First-principles data

| formula | space group | case | method | remark | result |
|---|---|---|---|---|---|
| SnPtS3Te | P3m1 | +1.6% uniaxial strain along [11-20], other dimensions held | vdW-DF3-opt1 | - | electronic DOS in a window of about ±0.2 eV centered on the Fermi energy 0.246 states/eV per atom |
| TiHfP | P-62m | uniaxial strain ε = +1% along [11-20] | r²SCAN | - | electronic DOS in a window of about ±0.2 eV centered on the Fermi energy 0.868 states/eV per atom; strain energy per atom 1.190 meV atom⁻¹; longitudinal stress in uniaxial tension (+) or compression (−) 2.319 GPa |
| Zr2SC MAX phase | P63/mmc | - | DFT-LDA | - | electronic DOS in a window of about ±0.2 eV centered on the Fermi energy 0.198 states/eV per atom |
| LaPb | I41/amd | - | r²SCAN | - | electronic DOS in a window of about ±0.2 eV centered on the Fermi energy 0.638 states/eV per atom; mean magnitude of the group velocity on the Fermi surface 4.999 10⁵ m/s |
| Ni2CuAl5 | Imm2 | - | r2SCAN+rVV10 | - | electronic DOS in a window of about ±0.2 eV centered on the Fermi energy 0.363 states/eV per atom |
| ZnAu2PdY4 | R-3m | at the lattice parameters of Y4PdCu2Zn | GGA-PBEsol | - | electronic DOS in a window of about ±0.2 eV centered on the Fermi energy 0.605 states/eV per atom; Hill shear modulus 38.69 GPa; VRH-averaged elastic modulus E 104.2 GPa; c11 168.8 GPa; c12 90.15 GPa; c13 79.98 GPa |
| CuAuPd6 | P4/mmm | - | GGA-PBEsol | doubtful | electronic DOS in a window of about ±0.2 eV centered on the Fermi energy 1.029 states/eV per atom |
| MnFe2MgN | P4/mmm | +1% biaxial strain in the (001) plane | WC | - | electronic DOS in a window of about ±0.2 eV centered on the Fermi energy 0.801 states/eV per atom; spin polarization near the Fermi level -31.84 %; largest local spin magnetic moment μ_spin 1.457 μ_B |